First-principles data

| compound | space group | functional | atomic volume [A^3/atom] |
|---|---|---|---|
| Cd2 F15 Ni3 | R3 | r2SCAN+U | 12 |
| F6 Pb1 Rb1 Sb1 | Imm2 | r2SCAN+rVV10 | 17 |
| Be13 Hf2 Ni4 | C2/m | DFT (r2SCAN) | 10 |
| Na1 O1 Rb1 | P4/nmm | DFT (r2SCAN) | 18 |